Calculated properties

crystal & space group & case & experimental value & method & remark & result \\
\hline
W$_{2}$MoSiC$_{4}$(11$\bar{2}$0) surface & P3m1 & t$_{film}$ = 6.2 Å & - & mTASK & doubtful: the cells may differ in a second way, such as a distortion that only some of them made, so their differences needn't come from the stated change & work function 3.8 eV \\
Lu2O2Se & P63/mmc & neutral Lu interstitial, 30-atom cell, from the pure elements & - & SevenNet-0 (machine-learned potential) & - & formation energy 3.2 eV \\
TiCrMnAl(110) surface & F$\bar{4}$3m & t$_{film}$ = 8.4 Å & - & LDA & - & density of states within about 0.2 eV of the Fermi level 1.234 states/eV per atom; spin polarisation near the Fermi level -21.81 %; largest spin moment on one atom 2.666 μB \\
TiBi & P4/nmm & - & - & rev-vdW-DF2 & - & density of states within about 0.2 eV of the Fermi level 0.831 states/eV per atom; mean Fermi velocity 3.921 10⁵ m/s \\
Cs$_{2}$In$_{2}$As$_{2}$O & C2/m & - & - & HSE06 & - & volume 30 Å³ per atom \\
TiW2MoAl12 & Pmm2 & neutral Al vacancy (site 1 of 8), 32-atom cell, from the pure elements & - & HSE06 & doubtful: it includes the strain energy of another functional's geometry & formation energy 0.1 eV \\
Hf$_{7}$TiRu$_{2}$ & P1 & - & - & PET-MAD-S 1.6 (machine-learned potential) & - & bulk modulus 113 GPa \\
TlInF3 & I4/mmm & (100) surface, 8.6 Å film & - & r²SCAN+SOC & - & surface energy 0.3 J/m² \\
Sc$_{4}$PS$_{4}$ & I4/m & - & - & vdW-DF2 & - & density of states within about 0.2 eV of the Fermi level 0.318 states/eV per atom \\
ZrAlMoN$_{3}$(110) surface & I4mm & t$_{film}$ = 8.6 Å & - & r2SCAN & - & work function 2.9 eV \\
PtSi$_{3}$As$_{2}$ & P1 & Pd at the Pt position (site 2 of 2), substitution level 1/6 & - & r²SCAN+SOC & doubtful: it includes the strain energy of another functional's geometry & substitution energy 0.9 eV \\
chalcopyrite CuBS$_{2}$ & - & Zn at the Cu position, 10% Zn doping & - & r2SCAN & - & lattice constant a 5.003 Å; lattice constant c 9.032 Å; mean distance from the doped site to its 4 nearest neighbours 2.309 Å; change in volume per atom 0.493 % \\
Hf$_{2}$Ti$_{4}$In$_{2}$C & I4/mmm & neutral In antisite on the Ti site, supercell size: 36 atoms & - & r2SCAN & - & density of states within about 0.4 eV of the Fermi level 0.864 states/eV per atom \\
LuVO$_{3}$(100) surface & Pnma & t$_{film}$ = 8.3 Å & - & r2SCAN & - & magnetic moment 0.4 μB per atom \\
Ba8Ir4AlGa3 & R3m & - & - & PET-OMAD-S (machine-learned potential) & - & formation energy -0.4 eV per atom \\
L10 CoPt & P4/mmm & Pd substituting for Pt, 1 in 16 & - & PBEsol+DMFT & - & largest lasting moment of a d shell in the paramagnet 1.291 μB; largest instantaneous moment of a d shell 1.804 μB \\
post-perovskite calcium stannate & - & - & - & r²SCAN+D3(BJ)-ATM & doubtful & hole mass (harmonic mean over directions) 1.379 m_e \\
Ca2AuGa & Fm-3m & Cd substituting for Ga, 1 in 8 & - & HSE06 & - & density of states within about 0.4 eV of the Fermi level 0.474 states/eV per atom \\
Ti2NbPd & P4/mmm & (110) surface, 4.5 Å film & - & r²SCAN+SOC & - & work function 4.2 eV \\
Cd$_{3}$HgS$_{3}$Se & Cm & - & - & r2SCAN & - & computed smallest direct gap 0.887 eV \\
CaScCuSe$_{3}$ & Cmcm & Pb at the Cu position, substitution level 1/6 & - & r2SCAN & - & lattice constant a 3.936 Å; lattice constant b 13.31 Å; lattice constant c 10.27 Å; mean distance from the doped site to its 4 nearest neighbours 2.781 Å; change in volume per atom 3.969 % \\
CaPtGa & P$\bar{6}$m2 & - & - & PET-MAD-S 1.6 (machine-learned potential) & - & shear modulus (Hill average) 24.66 GPa; Young's modulus (Hill average) 66.20 GPa; elastic constant C11 145.9 GPa; elastic constant C12 105.9 GPa; elastic constant C13 41.57 GPa; elastic constant C33 62.54 GPa \\
anticotunnite magnesium silicide & - & - & Mg2Si (cubic, Fm-3m): formation enthalpy -63.59 kJ/mol, or -0.2197 eV/atom & PBEsol & - & formation energy -0.1 eV per atom \\
WPd$_{4}$Au & Pmmm & Ni at the Pd position (next to 4 Au, 7 Pd and 1 W), substitution level 1/24 & - & r²SCAN+rVV10 & - & density of states within about 0.4 eV of the Fermi level 0.563 states/eV per atom \\
PdNi$_{7}$ & R$\bar{3}$m & - & - & LDA (VWN) & - & density of states within about 0.4 eV of the Fermi level 1.558 states/eV per atom; spin polarisation near the Fermi level -61.76 %; largest spin moment on one atom 0.685 μB \\
Mo$_{3}$IrPt$_{2}$(100) surface & P2/m & t$_{film}$ = 14.6 Å & - & LDA & - & computed band gap 0.0 eV \\
Hf$_{3}$ZrC$_{4}$(110) surface & P4/mmm & t$_{film}$ = 11.6 Å & - & PBEsol & - & density of states within about 0.2 eV of the Fermi level 0.163 states/eV per atom \\
Ni$_{3}$AuIn$_{2}$ & P$\bar{6}$m2 & neutral In antisite on the Ni site, supercell size: 36 atoms & - & TM & - & density of states within about 0.4 eV of the Fermi level 0.601 states/eV per atom \\
Mn$_{2}$ZnC & P6$_{3}$/mmc & neutral Mn antisite on the Zn site, supercell size: 32 atoms & - & rMS-RPBEl & - & density of states within about 0.4 eV of the Fermi level 0.433 states/eV per atom; spin polarisation near the Fermi level -39.29 %; net spin moment of the cell 42.07 μB; largest spin moment on one atom 3.841 μB \\
Cd$_{4}$MgHgZn$_{2}$Te$_{8}$ & Imm2 & - & - & r2SCAN & - & formation energy -0.6 eV per atom \\
VW3Cr4 & P4/mmm & - & - & r2SCAN & - & lattice constant a 2.989 Å; lattice constant c 11.92 Å \\
HoCoGe$_{2}$ & Cmcm & - & - & r2SCAN & - & magnetic moment 1.0 μB per atom \\